Simulation summary

1. Ba2MgAl7(0 0 1) surface [C222]: r2SCAN+rVV10 surface energy per unit area 1.0 J m⁻²
2. ZrTiN(1 0 1) surface [Pmmn]: r2SCAN surface energy per unit area 1.9 J m⁻²
3. CuAu-I ordered InGaAs2 [P-4m2], (100) surface: r2SCAN+rVV10 surface energy per unit area 0.8 J m⁻²
4. NiCdBi(3 1 1) surface [F-43m], without spin polarization: RPBE surface energy per unit area 0.5 J m⁻²